DFT results

Calculations on CH₃C(CH)OH* → CH₂C(CH)OH* + H* on Cu(111) with r²SCAN+rVV10//rev-vdW-DF2 (remark: not checked against measurements) yield a ΔE_rxn (species adsorbed separately) of 0.38 eV.